DFT results

α-GaN, zinc–vacancy complex (Zn_Ga–V_N), charge +1, spin 1/2, about Cs symmetry, nucleus: Ga with 4 N at 1.93 to 1.99 Å, 6.24 Å from the atom with the most spin / HSE (remark: this charge is never the stable one) / C_Q(⁶⁹Ga): 13.0 MHz / nuclear quadrupole coupling asymmetry η: 0.46 / ∫(ρ↑ − ρ↓) dV over the atom's Voronoi cell: 0.003 electrons / integrated s spin density inside the atomic PAW sphere: 0.001 electrons / l = 1 component of the spin population in the atom's PAW sphere: 0.001 electrons / d-projected spin magnetization within the atom's PAW sphere: 0.001 electrons